DFT results

formula  space group  case  method  remark  result
Cu2BeGeSe4  I-4  -  HSE06+D3  -  calculated energy band gap 1.6 eV
CrZr7(P2O7)8  P-1  -  GGA-PBEsol  the magnetic order is undecided  maximum on-site magnetic moment 1.60 μB; magnetisation μ0M 0.02 T; energy change from FM to the most stable non-FM ordering 0.0 meV per magnetic atom
Y2Sc2O  P4/mmm  (100) surface  r²SCAN  -  surface energy σ 1.1 J/m²
Cs2WO4 (caesium tungstate)  Pnma  -  HSE  -  calculated smallest direct band-gap energy Eg,dir 6.40 eV; bandgap calculated with spin–orbit coupling (SOC) 6.40 eV
LaPd2Au4  I4/mmm  -  r²SCAN  -  bulk elastic modulus 130 GPa
Pb2Bi2Te5  P-3m1  -  r²SCAN+rVV10  -  magnetic moment per atom 0.0 μB/atom
La2SnTe  C2/c  -  RPBE  −1.15 eV on another face  O adsorption energy (RPBE) -0.91 eV
Co3Sn5Si  C2/m  -  r²SCAN  -  volumetric mass density 7.30 g/cc; formation energy ΔEcp relative to the most competing phases 204 meV/atom; cohesion energy 3.81 eV per atom; N(EF) 0.32 per eV per atom